Simulation summary

Calculations on an Al atom (bonded to 3 F, and to O of the surface) of intact adsorbed AlF3 on hydroxylated (0001) surface of α-Al2O3 with a bridging OH density of 15.3 nm⁻² (adsorbed at a surface density of 0.73 × 10¹⁴ per cm²) with r2SCAN+rVV10 yield a minimum bond distance r_min(Al–F) of 1.67 Å, an Al-F bond length (max) of 1.68 Å, a length of the Al-O bond to the substrate of 1.82 Å and a Δz above the uppermost heavy atom of the adsorbate-free surface of 1.9 Å.